r2SCAN+U run on tetragonal CrRhO4 (I4_1md, tetragonal) finished: Bader partial charge averaged over Cr sites = 2.06 e, Bader partial charge averaged over Rh sites = 1.73 e, Bader partial charge averaged over O sites = -0.95 e
r2SCAN shifted to the HSE06 gap run on orthorhombic Rb4Cd2PbGe (Amm2, orthorhombic) finished: refractive index at 589 nm for light polarized along a = 4.49, RI at 589 nm (along b) = 2.43, index of refraction along c at a wavelength of 589 nm = 4.70
r2SCAN+U run on orthorhombic AlCrF5 (Immm, orthorhombic) finished: valence band edge splitting ΔEv between spin channels = 4.69 eV, opposite-spin conduction band edge above the CBM = 1.59 eV
r2SCAN run on monoclinic TiNi6Al3 (P2_1/m, monoclinic) finished: unscreened plasma frequency = 2.61 eV, square root of the mean-square Fermi velocity = 2.25 ×10⁵ m/s, ρ0λ product = 18.5 ×10⁻¹⁶ Ω m², ωp,min = 1.99 eV, ħω_p (max) = 2.93 eV, best-axis ρλ = 14.7 ×10⁻¹⁶ Ω m²
r2SCAN run on CoP2 (Pnnm) finished: density of electronic states at εF = 0.28 per eV per atom
r2SCAN run on tetragonal Pt3CuZn2 (P4/mmm, tetragonal) finished: stiffness matrix element C11 = 325 GPa, stiffness matrix element C12 = 120 GPa, stiffness matrix element C13 = 182 GPa, stiffness matrix element C33 = 222 GPa, stiffness matrix element C44 = 92.1 GPa, stiffness matrix element C66 = 61.3 GPa
r2SCAN+U shifted to the HSE06 gap run on orthorhombic Gd2MnSbO7 (Imma, orthorhombic) finished: theoretical energy difference ΔE (absorption onset minus band gap) = 0.73 eV, direct optical absorption onset E_onset at 10 μm⁻¹ = 3.85 eV, linear absorption coefficient (direct transitions, 589 nm) = 0.036 per μm, theoretical maximum power conversion efficiency of a 0.5 μm thick solar cell from direct absorption = 9.0 %
r2SCAN+rVV10 shifted to the HSE06 gap run on LiN3O4·2H2O (C2/c) finished: direct optical absorption onset E_onset at 1 μm⁻¹ = 4.77 eV, theoretical energy difference ΔE (absorption onset minus band gap) = 0.01 eV, direct optical absorption onset E_onset at 10 μm⁻¹ = 4.78 eV, linear absorption coefficient (direct transitions, 589 nm) = 0.00 per μm, theoretical maximum power conversion efficiency of a 0.5 μm thick solar cell from direct absorption = 0.0 %
HSE06 run on RbTl3Np2Se6 (C2/m) finished: theoretical band gap Eg = 1.03 eV
r2SCAN+rVV10 run on monoclinic C16H15BrN2O2 (P2_1, monoclinic) finished: theoretical direct gap Eg^dir = 2.44 eV
r2SCAN+U run on trigonal FeBPO4(OH)2 (P3_221, trigonal) finished: logarithmic volume derivative of the magnetic moment = 0.00, K = 94.8 GPa
r2SCAN+U+rVV10 run on orthorhombic C3H7MnNO6 (Pna2_1, orthorhombic) finished: net magnetic moment μ = 0.00 μB per atom
r2SCAN+rVV10 run on monoclinic Na2In2Te3S (C2, monoclinic) finished: electron m* at 3° relative to [10−1] = 0.22 m₀, electron effective mass perpendicular to that direction = 0.27 m₀
r2SCAN run on monoclinic HfRhZn3 (P2_1/m, monoclinic) finished: average QTAIM atomic volume of Hf = 14.8 Å^3, average QTAIM atomic volume of Rh = 19.7 Å^3, average QTAIM atomic volume of Zn = 14.2 Å^3
r2SCAN run on monoclinic ZnAu2F12 (C2/c, monoclinic) finished: stiffness matrix element C11 = 66.3 GPa, stiffness matrix element C12 = 27.7 GPa, stiffness matrix element C13 = 21.3 GPa, stiffness matrix element C22 = 47.2 GPa, stiffness matrix element C23 = 14.5 GPa, stiffness matrix element C33 = 43.0 GPa
r2SCAN run on (NH4)2Ge7O15 (C2/c) finished: energy separation between the two highest valence bands = 0.00 eV
r2SCAN run on AgAsO3 (C2/c) finished: formation energy relative to the convex hull = 39 meV per atom, cohesive energy of the solid = 3.80 eV atom⁻¹, theoretical density = 5.36 g/cm³
HSE06 run on Ba2ZnSi2O7 (C2/c) finished: theoretical direct gap Eg^dir = 6.06 eV, theoretical band gap in the presence of spin-orbit coupling = 5.92 eV
r2SCAN run on DyPt4In4 (P63/mmc) finished: color coordinate L* = 77, redness (a*) = 2, CIELAB yellow-blue coordinate b* = 9, CIE 1976 a,b chroma = 9
r2SCAN+rVV10 run on Ba5PbS6 (C2/m) finished: formation energy relative to the convex hull = 8 meV per atom, cohesive energy of the solid = 4.87 eV atom⁻¹, theoretical density = 4.77 g/cm³, E_form (SOC) = -2.124 eV atom⁻¹
r2SCAN run on rhombohedral Ca3Ni6Cu2Al (R-3m, rhombohedral) finished: interband part of Im ε(ω) at a photon energy of 0.5 eV = 66, interband part of Im ε(ω) at a photon energy of 0.75 eV = 58, interband part of Im ε(ω) at a photon energy of 1 eV = 38, interband part of Im ε(ω) at a photon energy of 1.25 eV = 35, interband part of Im ε(ω) at a photon energy of 1.5 eV = 31, interband part of Im ε(ω) at a photon energy of 2 eV = 17
r2SCAN run on orthorhombic Fe6CoPt5 (Immm, orthorhombic) finished: density of states at the Fermi level with spin-orbit coupling = 0.73 per eV per atom, SOC-corrected cohesive energy = 5.10 eV atom⁻¹
r2SCAN run on rhombohedral Au5Zn5Al2 (R-3m, rhombohedral) finished: shortest Au–Al bond length = 2.49 Å, shortest Au–Zn bond length = 2.65 Å
r2SCAN run on hexagonal Ca2Pt (P-62m, hexagonal) finished: formation energy per atom = -0.80 eV atom⁻¹
r2SCAN run on monoclinic K2UTiS6 (Cm, monoclinic) finished: cell volume per atom = 24.3 Å³/atom
r2SCAN run on monoclinic RbPtPb (C2/m, monoclinic) finished: absorption cross section per unit volume of a small sphere in water from 400 to 700 nm = 24 μm²/μm³, absorption cross section per unit volume of a small sphere in water from 700 to 1350 nm = 6.6 μm²/μm³
r2SCAN+U shifted to the HSE06 gap run on Sr3Co2WO9 (C2/m) finished: n∞ = 2.28, electronic dielectric constant = 5.19, RI at 589 nm = 2.44, long-wavelength birefringence = 0.019, optical anisotropy Δn (589 nm) = 0.068, direct optical absorption onset E_onset at 1 μm⁻¹ = 2.62 eV
r2SCAN+U run on orthorhombic Rb5UF9 (Cmc2_1, orthorhombic) finished: valence band edge splitting ΔEv between spin channels = 2.91 eV, opposite-spin conduction band edge above the CBM = 0.90 eV
HSE06 run on monoclinic Sr2P2S6 (P2_1/c, monoclinic) finished: theoretical band gap Eg = 4.27 eV
r2SCAN run on orthorhombic AcH(CN2) (Cmcm, orthorhombic) finished: theoretical direct gap Eg,dir with spin-orbit coupling included = 3.85 eV
r2SCAN run on cubic Sr2YPtO6 (Fm-3m, cubic) finished: unscreened plasma frequency = 1.95 eV, square root of the mean-square Fermi velocity = 2.45 ×10⁵ m/s, ρ0λ product = 32.9 ×10⁻¹⁶ Ω m², spin polarization of the current = -98 %
r2SCAN run on orthorhombic Y2Rh2Si3 (Cmcm, orthorhombic) finished: stiffness matrix element C44 = 82.3 GPa, stiffness matrix element C55 = 82.3 GPa, stiffness matrix element C66 = 75.4 GPa